Calculated properties

r2SCAN+D3(BJ) gives Pt<sub>2</sub>Se<sub>3</sub>Te in No. 156 (at p = 0.5 GPa) a lattice constant a of 3.820 Å, a lattice constant c of 10.15 Å, a density of 9.774 g/cm³, a mean distance to the nearest neighbour of 2.557 Å, a shortest distance from Se to its first shell of neighbours of 2.532 Å and a longest distance from Se to its first shell of neighbours of 2.559 Å.
HSE predicts that Al5P2AsBi2 in I-4m2 has an energy of formation of -0.35 eV per atom.
r²SCAN predicts that Rb<sub>2</sub>MnCl<sub>4</sub>Br<sub>2</sub> in No. 139 has a mean electron mass of 0.76 electron masses.
r²SCAN predicts that LaInSi in No. 194 has a volume of 25.4 Å³ per atom.
r²SCAN predicts that MgHf<sub>3</sub>P<sub>4</sub> in No. 221 (remark: doubtful) has an energy of formation of -1.23 eV per atom.
PBEsol+D3 gives Mg2HgS3 in Cc a volume of 22.9 Å³ per atom.
GGA-PBEsol predicts that Y<sub>3</sub>ZrO in No. 221 has a volume of 21.7 Å³ per atom.
GGA-PBEsol gives LiLu<sub>2</sub>TaO<sub>6</sub> in No. 14 an energy of formation of -3.17 eV per atom.
vdW-DF-cx gives Mg<sub>3</sub>HgS<sub>4</sub> in No. 215 an elastic constant C44 of 24.94 GPa, a Poisson's ratio (Hill average) of 0.364, a longitudinal speed of sound in a polycrystal of 4.708 km/s, a transverse speed of sound in a polycrystal of 2.179 km/s and an elastic Debye temperature of 253.8 K.
PET-OMAD-S (machine-learned potential) gives SnGeSi<sub>4</sub> in No. 119 an elastic constant C44 of 45.76 GPa, a Poisson's ratio (Hill average) of 0.283, a Vickers hardness (empirical estimate) of 5.646 GPa, a longitudinal speed of sound in a polycrystal of 5.757 km/s, a transverse speed of sound in a polycrystal of 3.166 km/s and an elastic Debye temperature of 372.0 K.
SevenNet-0 (machine-learned potential) gives WCo<sub>2</sub>Ni in No. 139 a lowest optical phonon at the zone centre (negative if imaginary) of 136.5 cm⁻¹.
GGA-PBEsol gives Na<sub>3</sub>LiBr<sub>4</sub> in No. 221 a density of 3.324 g/cm³, a mean distance to the nearest neighbour of 2.912 Å, a lattice constant a of 5.825 Å, a mean distance from Na to its 6 nearest neighbours of 2.912 Å and a mean distance from Li to its 6 nearest neighbours of 2.912 Å.
HISS predicts that TaZrCrMo<sub>3</sub> in No. 160 has a volume of 16.5 Å³ per atom.
r²SCAN predicts that CaMg3Ta2N6 in P1 (on the lattice of CaMg3As2N6) has a computed smallest direct gap of 3.477 eV.
GGA-PBEsol gives SiN<sub>3</sub>Cl in No. 11 a static permittivity of 6.5.
r²SCAN predicts that LaAgCuGa<sub>3</sub> in No. 187 has a resistivity from phonons at 300 K (in the basal plane) of 21.02 μΩ cm, a resistivity from phonons at 300 K (along c) of 18.07 μΩ cm, an electron-phonon coupling constant λ of 0.464 and an electrons' mean free path at 300 K of 8.047 nm.
r²SCAN gives RbGaBr3 in C2/m a mean electronic relative permittivity of 2.867 and a long-wavelength refractive index (mean over directions) of 1.693.
r²SCAN predicts that CsRbK<sub>2</sub>O<sub>4</sub> in No. 5 has a mean distance from Cs to its 6 nearest neighbours of 2.923 Å and a mean distance from Rb to its 6 nearest neighbours of 2.809 Å.
mBEEF predicts that MgLaPt2Al2 in P-3m1 has a density of states within about 0.2 eV of the Fermi level of 0.552 states/eV per atom.
vdW-DF-cx gives SrAg5 in F-43m an energy of formation of -0.15 eV per atom.
r²SCAN predicts that HfSnO<sub>4</sub> in No. 47 has a lattice constant a of 3.206 Å, a lattice constant b of 6.795 Å, a lattice constant c of 6.802 Å, a density of 8.096 g/cm³ and a mean distance to the nearest neighbour of 2.073 Å.
HSE gives MnGa<sub>4</sub> in No. 229 (+1% (111) biaxial strain) a volume of 18.5 Å³ per atom.
Experiment gives Sn (α, Fd-3m) a band gap of 0.0 eV (300 K). SCAN predicts that Sn in No. 12 has a computed band gap of 0.00 eV.
GGA-PBEsol gives TiNbGa6 in P4/mmm a resistivity at 300 K of 16.4 μΩ cm.